## SrCaZr2O6 in P4/mmm
LDA results
electron band mass: 0.49 mₑ

## GeSe2Sn in Pm, monoclinic, +3.6% shear strain between [001] and [010]
PBEsol0 results
remark: doubtful: the step to a band edge, which was taken from another method's bands, may not hold here
calculated minimum direct energy gap: 1.136 eV

## C2SiTi in P3m1, trigonal, -2.4% biaxial strain in the (0001) plane
RPBE results
calculated energy gap: 0.88 eV

## S8TaW3 in Pmm2, orthorhombic, at 4 GPa
rSCAN results
calculated energy gap: 0.00 eV

## AlNi6Sn2 in P-62m, hexagonal
LDA results
atomic volume: 12.6 Å3/atom

## As5Ga6Sb in Cm, monoclinic
WC results
atomic volume: 24.0 Å3/atom

## InGa3As4 in Cm, +0.8% biaxial strain in the (100) plane
PBE+D3(BJ) results
ΔE vs. the undeformed cell: 1.372 meV/atom
avg. in-plane stress (+ = tension): 1.104 GPa

## O8Ti2WZr in Pmmm, orthorhombic
SevenNet-l3i5 (machine-learned potential) results
lowest Γ-point phonon frequency excluding acoustic modes (imaginary reported as negative): -257.2 cm-1